Computed values

NbSe$_2$IBr (P$\bar{1}$), Te on the I site, site fraction 1/6
functional: DFT-PBEsol
net spin moment of the cell: 0.998 μB
largest spin moment on one atom: 0.535 μB

K2Cr2O7 (C2/c), neutral O vacancy (site 4 of 4), 44-atom cell
functional: DFT-PBEsol
remark: doubtful: the cell isn't fully relaxed
net spin moment of the cell: 2 μB
largest spin moment on one atom: 1.305 μB

SnPt$_2$O$_6$, neutral Pt vacancy in a sheet, 27 atoms/cell
functional: revTPSS
net spin moment of the cell: 0.000 μB
largest spin moment on one atom: 0.424 μB

In$_2$Ti$_2$O$_7$ (C2/m), H on the O site (2-fold site), site fraction 1/21
functional: DFT-PBEsol
remark: doubtful: the moment doesn't fit the electron count, so bands are partly filled on this k-mesh
net spin moment of the cell: 0.842 μB
largest spin moment on one atom: 0.244 μB